Formula, Symmetry, Theory, Highest spin magnetic moment among all atomic sites [μB]
Rb2Fe2Si2O7, P-31m, PBE+U, 3.780